First-principles data

Formula  Case  Functional  Remark  E_vert(-3→-4) referenced to the valence band maximum [eV]  E_c − E_vert(-3→-4) [eV]
amorphous TiO2  Ti vacancy, mean over sites  DFT-HSE06  this method missed its lab check; a learned potential made the glass  3.31  0.93